1. Ca3LaFe4C4 (I4mm, #107), -1% biaxial strain parallel to (100): r2SCAN+SOC computed bandgap energy 0.0 eV
2. Sr2BiSbO6 (R-3, #148): DD-RSH-CAM computed bandgap energy 4.1 eV
3. CsErS2 (R-3m), +2.4% biaxial strain in the (0001) plane, other dimensions held: r2SCAN computed bandgap energy 0.0 eV
4. AgCuSb2S4 (I-42m, #121): HSE06 computed bandgap energy 0.0 eV
5. In4As3Bi (P-43m, #215): WC computed bandgap energy 0.0 eV
6. GaAs, uniaxial strain ∥ [001]: +4.5%: HSE06 computed bandgap energy 1.1 eV [lab value: unstrained GaAs (sphalerite, F-43m): band gap = 1.42 eV (298 K)]
7. T′-La2CuO4 (I4/mmm, #139), -0.75% biaxial strain parallel to (100): HSE06 computed bandgap energy 0.0 eV
8. Tl2PdO2 (Cmc21, #36): r2SCAN0 computed bandgap energy 2.0 eV
9. Sb3As (R-3m, #166): r2SCAN computed bandgap energy 0.0 eV
10. NaAg2Cl3 (Immm, #71): PBEsol computed bandgap energy 1.0 eV
11. Zn2OS (I-42d, #122): DSH computed bandgap energy 3.1 eV [lab value: ZnO0.5S0.5 (alloy): band gap = 2.6 eV (films by pulsed laser deposition and ALD)]
12. Fe4PdPt3 (I4/mmm, #139): r2SCAN+rVV10 computed bandgap energy 0.0 eV
13. TiRhAs (F-43m, #216), uniaxial strain ∥ [111]: +1%: PBEsol+SOC computed bandgap energy 0.7 eV
14. CdZn3S3Se (R3m), on the lattice of MgZn3S3Se: HSE06 computed bandgap energy 2.5 eV
15. PdSiGe (Pmn21): r2SCAN computed bandgap energy 0.0 eV
16. CaAgSbO4 (I-4, #82), fixed CaAgAsO4 cell: HSE06 computed bandgap energy 2.5 eV
17. wurtzite MgS (P63mc, #186): DD-r2SCANH computed bandgap energy 5.6 eV
18. SrCuGe3 (I4mm, #107), fixed SrPtGe3 cell: HISS computed bandgap energy 0.0 eV
19. Cd3S2Te (P3m1): HSEsol computed bandgap energy 0.6 eV
20. ordered Cd0.6Zn0.4Se0.6S0.2Te0.2 (Cm, #8): rev-vdW-DF2 computed bandgap energy 0.2 eV
21. CsLiHfBr4Cl2 (C2, #5): HSE06 computed bandgap energy 4.8 eV
22. ZnHfO3 (R3c), +0.75% uniaxial strain along [1-100]: r2SCAN computed bandgap energy 4.2 eV
23. HfTi2Zn3 (P-3m1): AM05 computed bandgap energy 0.0 eV
24. BSe (R-3m, #166): evGW0@r2SCAN (remark: doubtful: the cell may not be fully relaxed) computed bandgap energy 3.0 eV
25. YScIn2N4 (R3m), -3% uniaxial strain along [0001]: PBEsol computed bandgap energy 1.2 eV
26. CrWSb4 (I422, #97): OFR2 computed bandgap energy 0.0 eV
27. AlB2N3 (P3m1, #156): evGW0@r2SCAN computed bandgap energy 4.8 eV
28. rhombohedral Sb2Te3 (R-3m): HISS+SOC (remark: doubtful: the gap is so narrow that the bands may be crossed or inverted) computed bandgap energy 0.0 eV [lab value: band gap = 0.3 eV (300 K)]
29. HfSn3O8 (P2/m, #10): DD-PBE0 computed bandgap energy 4.1 eV
30. BaMg2Sb2 (I4/mmm, #139), fixed BaMg2Bi2 cell: r2SCAN computed bandgap energy 0.8 eV
31. AlB4N5 (Imm2, #44), +2% (001) biaxial strain, out-of-plane dimension fixed: HSEsol computed bandgap energy 4.5 eV
32. Lu2InSn3O6 (C2/m): HSEsol+SOC computed bandgap energy 0.0 eV